Calculated properties

formula, symmetry, method, 5 nm particle formation energy from slabs optimized with a machine learning potential rather than DFT [eV per atom]
LiNbO3-type ZnSnO3, #161, "r²SCAN, with faces that a learned potential relaxed and DFT didn't", -1.585